According to r2SCAN with independent particles and HSE06's gap, at 589 nm, Cs2HgCdF6 [Fm-3m] (gap: HSE06, wavelength: 589, thickness: 500) has a real part of the refractive index at 589 nm (provided the direct gap exceeds the photon energy) of 1.63 and a refractive-index anisotropy Δn at 589 nm (when below the direct energy gap) of 0.000.

At the r2SCAN+rVV10 with independent particles and HSE06's gap, at 589 nm level, ordered Hf<sub>0.5</sub>Zr<sub>0.5</sub>Cl<sub>4</sub> [C2] (gap: HSE06, wavelength: 589, thickness: 500) shows a real part of the refractive index at 589 nm (provided the direct gap exceeds the photon energy) of 2.01 and a refractive-index anisotropy Δn at 589 nm (when below the direct energy gap) of 0.066.

According to r2SCAN+U+rVV10 with independent particles and HSE06's gap, at 589 nm, CuDyO<sub>3</sub> [Pnma] (gap: HSE06, wavelength: 589, thickness: 30) (remark: 4f levels left out) has a real part of the refractive index at 589 nm (provided the direct gap exceeds the photon energy) of 3.48 and a refractive-index anisotropy Δn at 589 nm (when below the direct energy gap) of 0.335.

At the an independent-particle absorption spectrum (r2SCAN, shifted to HSE06's gap) level, AgHfO<sub>4</sub>Sc [Pnma] shows a real part of the refractive index at 589 nm (provided the direct gap exceeds the photon energy) of 2.14, a computed offset of the absorption edge above E<sub>g</sub> of 0.62 eV, a birefringence at 589 nm of 0.063 and an index of refraction at 589 nm of 2.14.

At the r2SCAN+rVV10 with independent particles and HSE06's gap, at 589 nm level, O<sub>7</sub>P<sub>2</sub>Ti [Pc] (gap: HSE06, wavelength: 589, thickness: 500) shows a real part of the refractive index at 589 nm (provided the direct gap exceeds the photon energy) of 1.71 and a refractive-index anisotropy Δn at 589 nm (when below the direct energy gap) of 0.166.

According to r2SCAN+U with independent particles and HSE06's gap, at 589 nm, Fe<sub>2</sub>MnO<sub>6</sub>Ti [R3] (gap: HSE06, wavelength: 589, thickness: 30) has a real part of the refractive index at 589 nm (provided the direct gap exceeds the photon energy) of 3.03 and a refractive-index anisotropy Δn at 589 nm (when below the direct energy gap) of 0.133.

At the r2SCAN+U with independent particles and r2SCAN+U's gap, at 589 nm level, OV [Pmmn] (gap: own, wavelength: 589, thickness: 500) shows a real part of the refractive index at 589 nm (provided the direct gap exceeds the photon energy) of 2.56 and a refractive-index anisotropy Δn at 589 nm (when below the direct energy gap) of 0.148.

At the r2SCAN with independent particles and HSE06's gap, at 589 nm level, cubic O<sub>3</sub>Sc<sub>2</sub> [Ia-3] (gap: HSE06, wavelength: 589, thickness: 500) shows a real part of the refractive index at 589 nm (provided the direct gap exceeds the photon energy) of 2.01 and a refractive-index anisotropy Δn at 589 nm (when below the direct energy gap) of 0.000.

According to r2SCAN with independent particles and HSE06's gap, at 589 nm, brookite (O<sub>2</sub>Ti) (gap: HSE06, wavelength: 589, thickness: 500) has a real part of the refractive index at 589 nm (provided the direct gap exceeds the photon energy) of 2.46 and a refractive-index anisotropy Δn at 589 nm (when below the direct energy gap) of 0.093.

According to r2SCAN+rVV10 with independent particles and HSE06's gap, at 589 nm, B<sub>4</sub>F<sub>4</sub>H<sub>16</sub>P<sub>4</sub> [Cm] (gap: HSE06, wavelength: 589, thickness: 500) has a real part of the refractive index at 589 nm (provided the direct gap exceeds the photon energy) of 1.69 and a refractive-index anisotropy Δn at 589 nm (when below the direct energy gap) of 0.131.

At the r2SCAN with independent particles and r2SCANh's gap, at 589 nm level, Mo<sub>4</sub>O<sub>8</sub>Si [F-43m] (gap: own, wavelength: 589, thickness: 500) shows a real part of the refractive index at 589 nm (provided the direct gap exceeds the photon energy) of 4.04 and a refractive-index anisotropy Δn at 589 nm (when below the direct energy gap) of 0.000.

At the r2SCAN with independent particles and G0W0's gap, at 589 nm level, Br<sub>3</sub>O<sub>3</sub>Ta<sub>2</sub> [Pmmm] (gap: G0W0, wavelength: 589, thickness: 500) shows a real part of the refractive index at 589 nm (provided the direct gap exceeds the photon energy) of 2.04 and a refractive-index anisotropy Δn at 589 nm (when below the direct energy gap) of 0.236.

At the r2SCAN with independent particles and HSE06's gap, at 589 nm level, B<sub>2</sub>HgO<sub>5</sub>Sr [P-1] (gap: HSE06, wavelength: 589, thickness: 500) shows a real part of the refractive index at 589 nm (provided the direct gap exceeds the photon energy) of 1.77 and a refractive-index anisotropy Δn at 589 nm (when below the direct energy gap) of 0.207.

At the r2SCAN+U with independent particles and HSE06's gap, at 589 nm level, Cu<sub>2</sub>NiO<sub>4</sub>Ti [P2/m] (gap: HSE06, wavelength: 589, thickness: 500) shows a real part of the refractive index at 589 nm (provided the direct gap exceeds the photon energy) of 2.83 and a refractive-index anisotropy Δn at 589 nm (when below the direct energy gap) of 0.196.

At the r2SCAN with independent particles and HSE06's gap, at 589 nm level, CaNb2O6 [P-3] (gap: HSE06, wavelength: 589, thickness: 500) shows a real part of the refractive index at 589 nm (provided the direct gap exceeds the photon energy) of 2.10 and a refractive-index anisotropy Δn at 589 nm (when below the direct energy gap) of 0.246.

At the r2SCAN+rVV10 with independent particles and HSE06's gap, at 589 nm level, O<sub>4</sub>SeTe [Cc] (gap: HSE06, wavelength: 589, thickness: 500) shows a real part of the refractive index at 589 nm (provided the direct gap exceeds the photon energy) of 2.17 and a refractive-index anisotropy Δn at 589 nm (when below the direct energy gap) of 0.294.